Simulation summary

Calculations on Mg3Cu7Si4 in No. 12 with DFT (r2SCAN) yield an E_f of -0.10 eV/atom.